DFT results

r2SCAN+rVV10 gives hexagonal CaGaSi (space group P$\bar{6}$m2) a volume of 21.3 Å^3/atom.
DFT-r2SCAN gives double perovskite Ba$_2$LuSbO$_6$ a formation enthalpy of -2.96 eV/atom.